At the rev-vdW-DF2 level, SiHCl₃(ads) → SiHCl₂(ads) + Cl(ads) on Si-terminated TaSi₂(10-12), CH₃-precovered at 7.9 nm⁻² (supercell area of 1.53 nm²) (remark: this method missed its lab check on clean surfaces' barriers; the surface itself rearranges; the layer rearranges into a higher form than its reference, and a lower one may exist; an adsorbed state may be short-lived; the layer has a lower arrangement that the search missed; the barrier may be too high, as the path starts above the reactants' lowest state; the barrier may be too low, as DFT didn't follow the whole path) shows a reverse activation barrier from the separately adsorbed products of 2.18 eV.

According to r2SCAN on HSE06 geometries, a defect pair of H in an interstitial position and As substituting for Ge in rutile germania (charge +1, spin 1/2, about C1 symmetry, nucleus: O with 2 Ge at 1.86 to 1.93 Å and 1 As at 1.91 Å, 1.91 Å from the atom with the most spin) (remark: this charge is never the stable one; in a test radical the isotropic part was over 25% off the all-electron value) has an isotropic ¹⁷O hyperfine coupling a of -100 MHz and an axial ¹⁷O hyperfine coupling b (A∥ = a + 2b) of -17.4 MHz.

At the RPBE on r2SCAN geometries level, the recoil ejection of AlCl from the surface of pristine Al(110) after an uptake of 13.3 Cl atoms nm⁻² (kick along the outward normal to the group fragment of 1 Al and 1 Cl as a whole with ligands that it shared with its neighbours, which has 6 Al-Al and 1 Cl-Al bonds to the surface and whose Al lies 5.69 Å below the highest atom, 0.90 nm² cell at 0 K) (remark: the same calculation in r2SCAN missed its lab check on differences between elements' cohesive energies) shows a frozen-atom removal energy (to take neutral fragment of 1 Al and 1 Cl far away with every atom frozen) of 3.04 eV.

According to PBE0-D3(BJ) on r2SCAN+rVV10 geometries, the reaction Si-O + HBr → Si-Br + H-O of one molecule with one Si-O bond in amorphous SiOC (9 at.% C, no H, modeled as Si₄₂C₁₀O₆₄) (single typical site: bond length 1.63 Å, Si under attack with 4 O neighbors, departing O with 2 Si neighbors and a bond angle of 134°) (remark: not checked against measurements; the glass is a bond-switching model) has an energy of the molecule beside the bond before it reacts (relative to the free gas and the empty glass) of -0.44 eV.